DFT results

According to HSE06, Zr_{Hf} (site 3 of 3) in C4Hf5N2Ta [No. 164] (site fraction 1/15) has a density of states within about 0.4 eV of the Fermi level of 0.152 states/eV per atom.
At the HSE06 level, neutral Cd_{Zn} (site 2 of 2) in CdMgO6Zn4 [No. 143] (vs. pure elements, 36 atoms/cell) (remark: doubtful: it includes the strain energy of another functional's geometry) shows a formation energy of 1.52 eV.